{"formula": "CaMnFeP2", "sg": "I-4m2", "case": "(103) slab, outermost layer Mn, subsurface P and, on the other side, outermost layer Fe, subsurface P", "xc": "r²SCAN", "mean surface energy [J/m²]": 0.71, "mean tensile surface stress averaged over directions [N/m]": 0.8}
{"formula": "C18H16CdN14O2", "sg": "P-1", "case": "(2-10) surface, ending in H over H3N", "xc": "r2SCAN+rVV10", "surface energy [J/m2]": 0.25}
{"formula": "KPO3 (potassium metaphosphate)", "sg": "P2_1/c", "case": "Na incorporated on the K sublattice (NaK), site 4e at 0.23 0.08 0.88, in the growth that favours it most", "xc": "r2SCAN with HSE06 band edges", "formation energy with Fermi level in mid gap [eV]": 0.06}
{"formula": "V2CAs MAX phase", "case": "(0001) slab, outermost layer half a layer of As, subsurface V", "xc": "r²SCAN", "tensile surface stress averaged over directions [N/m]": 4.9}
{"formula": "GeSb2Te4 (GST-124)", "sg": "R3m", "case": "As incorporated on the Ge sublattice (AsGe)", "xc": "r2SCAN+rVV10 with HSE06 band edges", "remark": "further charges may be stable", "transition level above valence band (+1/-1) [eV]": 0.30, "transition level below conduction band (+1/-1) [eV]": 0.10}
{"formula": "Ca3Ge2As4", "sg": "P2_1/c", "case": "(010) slab, outermost layer Ca2As2, subsurface Ge, from the bulk band edges", "xc": "r²SCAN", "electron affinity [eV]": 3.46}
{"formula": "β-gallium sesquioxide", "sg": "C2/m", "case": "Al–Fe complex (AlGa–FeGa)", "xc": "HSE", "transition level above valence band (+1/0) [eV]": 0.63, "transition level below conduction band (+1/0) [eV]": 3.55, "transition level above valence band (0/-1) [eV]": 3.77, "transition level below conduction band (0/-1) [eV]": 0.41}
{"formula": "diamond cubic Si", "sg": "Fd-3m", "case": "C on Si's site next to interstitial Cl", "xc": "HSE", "binding energy (positive if they attract) (Fermi level at the valence band's top) [eV]": 0.40, "binding energy (positive if they attract) (Fermi level at mid-gap) [eV]": 0.40, "binding energy (positive if they attract) (Fermi level at the conduction band's bottom) [eV]": 0.56}